{"formula": "substitutional Si–V_Al pair diffusion along the Σ3 (112)[1-10] symmetric tilt grain boundary in CsCl-type IrAl", "xc": "DFT (PBEsol)", "remark": "not checked against measurements", "point-defect segregation energy from bulk IrAl (negative if exothermic) [eV]": 0.06}